Simulation summary

silver nitrite in Imm2 by PET-MAD-S 1.6+D3(BJ) (machine-learned potential) -> lowest optical phonon at the zone centre (negative if imaginary) 57.56 cm⁻¹
PtLiGe$_2$ in Pnnm by DFT (PBEsol) -> theoretical band gap 0.00 eV
Hf$_2$VCN$_2$ in P3m1 by TPSS (remark: doubtful: it includes the strain energy of another functional's geometry) -> formation energy -1.37 eV per atom
lithium tantalate in Cmcm, -2% biaxial strain in the (100) plane by PET-OMAD-S (machine-learned potential) -> energy relative to the unstrained cell 6.823 meV/atom, mean in-plane stress, positive in tension -4.134 GPa